Simulation summary

A Ga atom (bonded to 4 O; 3.69 Å from the defect) at an O vacancy (charge +2; the missing O was bonded to 2 In and 1 Ga; nearest metals In at 2.1 Å, Ga at 2.4 Å, In at 2.8 Å, In at 3.1 Å and In at 3.5 Å) in amorphous indium gallium oxide with an atomic In:Ga ratio of 3:1 was studied in HSE06 on r2SCAN geometries (remark: such values missed their lab check; a learned potential made the glass; includes a lasting rearrangement of the glass; the sign means little, as η is near 1), where its C_Q(⁷¹Ga) equals -12.3 MHz. Within LAK on r2SCAN geometries, a Ga atom (bonded to 5 O at 1.84 to 2.02 Å) in amorphous InGaZnO₄ (defect-free, quenched sample 4) (remark: such values missed their lab check; a learned potential made the glass) is found to have a C_Q(⁷¹Ga) of -14.9 MHz. A Ga atom (bonded to 4 O at 1.82 to 1.87 Å) in amorphous InGaZnO_x (In/Ga/Zn molar ratio 2/1/2) (defect-free, quenched sample 1) was studied in LAK on r2SCAN geometries (remark: such values missed their lab check; a learned potential made the glass), where its C_Q(⁷¹Ga) equals 11.1 MHz. A Ga atom (bonded to 4 O; to 5 O without the defect; 2.25 Å from the defect) at an O vacancy holding two H (charge +2; as one H on metal and a hydroxyl; the missing O was bonded to 2 In, 1 Ga and 1 Zn; nearest metals In at 2.0 Å, In at 2.2 Å, Ga at 2.2 Å, Zn at 2.9 Å and Ga at 3.4 Å) in amorphous InGaZnO_x (In/Ga/Zn molar ratio 3/1/2) was studied in HSE06 on r2SCAN geometries (remark: such values missed their lab check; a learned potential made the glass), where its C_Q(⁷¹Ga) equals 12.2 MHz. A Ga atom (bonded to 4 O; 2.38 Å from the defect) at interstitial H (charge -1; as H on metal; nearest metals Ga at 1.6 Å, Ga at 2.0 Å, Ga at 2.4 Å, In at 3.1 Å and Ga at 3.2 Å) in amorphous indium gallium oxide with an atomic In:Ga ratio of 1:5 was studied in HSE06 on r2SCAN geometries (remark: such values missed their lab check; a learned potential made the glass; usually not the lowest form at this charge; the sign means little, as η is near 1), where its C_Q(⁷¹Ga) equals 18.7 MHz. A Ga atom (with a share of the trapped electrons; neighbours O at 1.85, 1.89 and 1.99 Å; nearest metal Ga at 2.53 Å; 1.61 Å from the defect) at an O vacancy (charge 0; the missing O was bonded to 3 Ga; nearest metals Ga at 1.4 Å, Ga at 1.6 Å, Ga at 3.3 Å, Zn at 3.3 Å and Zn at 3.3 Å) in amorphous InGaZnO_x (In/Ga/Zn molar ratio 1/3/2) was studied in r²SCAN (remark: such values missed their lab check; a learned potential made the glass), where its C_Q(⁷¹Ga) equals 28.9 MHz and its EFG asymmetry parameter η equals 0.12. A Ga atom (bonded to 5 O; to 4 O without the defect; 3.86 Å from the defect) at an O vacancy holding one H (charge +1; as H on metal; the missing O was bonded to 3 Ga; nearest metals Ga at 1.7 Å, Ga at 2.7 Å, Zn at 3.2 Å, Ga at 3.3 Å and Zn at 3.5 Å) in amorphous In-Ga-Zn oxide (In:Ga:Zn = 1:2:1) was studied in HSE06 on r2SCAN geometries (remark: such values missed their lab check; a learned potential made the glass), where its C_Q(⁷¹Ga) equals 14.1 MHz. A Ga atom (bonded to 5 O; 2.49 Å from the defect) at interstitial H (charge +1; as a hydroxyl; nearest metals Ga at 2.5 Å, Ga at 2.5 Å, Zn at 2.5 Å, Zn at 2.5 Å and Ga at 2.6 Å) in amorphous gallium zinc oxide with an atomic Ga:Zn ratio of 5:1 was studied in r²SCAN (remark: such values missed their lab check; a learned potential made the glass; includes a lasting rearrangement of the glass; the sign means little, as η is near 1), where its C_Q(⁷¹Ga) equals -25.2 MHz and its EFG asymmetry parameter η equals 0.92. A Ga atom (bonded to 4 O at 1.84 to 1.86 Å) in amorphous InGaZnO_x (In/Ga/Zn molar ratio 2/2/1) (defect-free, quenched sample 8) was studied in r²SCAN (remark: such values missed their lab check; a learned potential made the glass), where its C_Q(⁷¹Ga) equals 13.6 MHz and its EFG asymmetry parameter η equals 0.27. Within HSE06 on r2SCAN geometries, a Ga atom (neighbours O at 1.85, 1.91, 1.93 and 2.06 Å; H at 1.63 Å; nearest metal Ga at 2.92 Å; 1.63 Å from the defect) at an O vacancy holding two H (charge +2; as one H on metal and a hydroxyl; the missing O was bonded to 3 Ga; nearest metals Ga at 1.8 Å, Ga at 1.9 Å, Ga at 2.2 Å, Ga at 2.8 Å and Ga at 2.9 Å) in amorphous Ga₂O₃ (remark: such values missed their lab check; a learned potential made the glass) is found to have a C_Q(⁷¹Ga) of -11.7 MHz and an EFG asymmetry parameter η of 0.46. A Ga atom (neighbours O at 1.80, 1.89 and 1.89 Å; H at 1.60 Å; nearest metal Zn at 3.04 Å; 1.6 Å from the defect) at an O vacancy holding two H (charge +2; as one H on metal and a hydroxyl; the missing O was bonded to 1 Ga and 3 Zn; nearest metals Ga at 1.7 Å, Zn at 2.0 Å, Zn at 2.1 Å, Zn at 2.4 Å and Ga at 3.3 Å) in amorphous InGaZnO_x (In/Ga/Zn molar ratio 1/3/6) was studied in r²SCAN (remark: such values missed their lab check; a learned potential made the glass; includes a lasting rearrangement of the glass), where its C_Q(⁷¹Ga) equals -19.5 MHz and its EFG asymmetry parameter η equals 0.36. A Ga atom (bonded to 4 O; 3.49 Å from the defect) at an O vacancy (charge +2; the missing O was bonded to 1 Ga and 2 Zn; nearest metals Zn at 2.4 Å, Zn at 2.5 Å, Ga at 2.7 Å, In at 2.9 Å and Ga at 3.4 Å) in amorphous In-Ga-Zn oxide (In:Ga:Zn = 5:1:3) was studied in HSE06 on r2SCAN geometries (remark: such values missed their lab check; a learned potential made the glass), where its C_Q(⁷¹Ga) equals 25.6 MHz. A Ga atom (bonded to 4 O at 1.83 to 1.88 Å) (the lower in coupling of 2 such) in amorphous indium gallium oxide with an atomic In:Ga ratio of 1:1 (defect-free, quenched sample 4) was studied in LAK on r2SCAN geometries (remark: such values missed their lab check; a learned potential made the glass), where its C_Q(⁷¹Ga) equals -12.1 MHz. A Ga atom (bonded to 4 O at 1.84 to 1.90 Å) in amorphous InGaZnO_x (In/Ga/Zn molar ratio 3/1/1) (defect-free, quenched sample 4) was studied in r²SCAN (remark: such values missed their lab check; a learned potential made the glass), where its C_Q(⁷¹Ga) equals -15.0 MHz and its EFG asymmetry parameter η equals 0.55. A Ga atom (bonded to 4 O; 2.77 Å from the defect) at an O vacancy holding two H (charge +2; as one H on metal and a hydroxyl; the missing O was bonded to 3 In; nearest metals In at 2.0 Å, In at 2.2 Å, In at 2.2 Å, Ga at 3.0 Å and Zn at 3.1 Å) in amorphous InGaZnO_x (In/Ga/Zn molar ratio 4/2/3) was studied in LAK on r2SCAN geometries (remark: such values missed their lab check; a learned potential made the glass), where its C_Q(⁷¹Ga) equals 12.8 MHz. Within HSE06 on r2SCAN geometries, a Ga atom (bonded to 4 O; to 5 O without the defect; 3.25 Å from the defect) at an O vacancy holding one H (charge +1; as H on metal; the missing O was bonded to 2 In and 2 Ga; nearest metals Ga at 1.8 Å, Ga at 2.2 Å, In at 2.3 Å, In at 2.7 Å and Ga at 3.5 Å) in amorphous indium gallium oxide with an atomic In:Ga ratio of 1:2 (remark: such values missed their lab check; a learned potential made the glass; includes a lasting rearrangement of the glass; the sign means little, as η is near 1) is found to have a C_Q(⁷¹Ga) of 14.8 MHz. Within LAK on r2SCAN geometries, a Ga atom (bonded to 5 O; 3.24 Å from the defect) at interstitial H (charge -1; as H on metal; nearest metals Ga at 1.6 Å, Zn at 2.4 Å, Ga at 3.0 Å, Ga at 3.2 Å and Zn at 3.3 Å) in amorphous gallium zinc oxide with an atomic Ga:Zn ratio of 1:1 (remark: such values missed their lab check; a learned potential made the glass; usually not the lowest form at this charge) is found to have a C_Q(⁷¹Ga) of 23.9 MHz. A Ga atom (bonded to 4 O; 3.69 Å from the defect) at an O vacancy (charge 0; the missing O was bonded to 2 Ga and 1 Zn; nearest metals Ga at 1.6 Å, Ga at 1.6 Å, Zn at 2.4 Å, Zn at 3.2 Å and Zn at 3.6 Å) in amorphous InGaZnO_x (In/Ga/Zn molar ratio 1/1/2) was studied in HSE06 on r2SCAN geometries (remark: such values missed their lab check; a learned potential made the glass), where its C_Q(⁷¹Ga) equals 12.2 MHz. Within r²SCAN, a Ga atom (bonded to 4 O; 3.95 Å from the defect) at an O vacancy (charge +2; the missing O was bonded to 2 In and 2 Zn; nearest metals In at 2.2 Å, Zn at 2.2 Å, Zn at 2.2 Å, In at 2.3 Å and Zn at 3.6 Å) in amorphous InGaZnO_x (In/Ga/Zn molar ratio 5/1/6) (remark: such values missed their lab check; a learned potential made the glass; includes a lasting rearrangement of the glass) is found to have a C_Q(⁷¹Ga) of 19.5 MHz and an EFG asymmetry parameter η of 0.48.